At the DFT (r2SCAN) level, LaScMgGe2 (I-4m2) shows a volume of 22.9 Å³ per atom.
According to DFT (r2SCAN), InAs3O9 (Cc) has an As 4p orbital occupancy per atom of 1.2, a VBM-referenced center of mass of the occupied As 4p partial DOS of -4.74 eV, an O 2p orbital occupancy per atom of 4.9 and a VBM-referenced center of mass of the occupied O 2p partial DOS of -2.23 eV.
According to DFT (r2SCAN), Sc2Al (P63/mmc) has a theoretical bandgap of 0.00 eV.
At the r²SCAN shifted to the HSE06 gap level, LiPbPuO5 (C2/c) shows a refractive index at 589 nm for light polarized at 49° to a of 2.27, a RI at 589 nm (along b) of 2.40 and a principal refractive index at 589 nm (axis inclined 23° to c) of 2.43.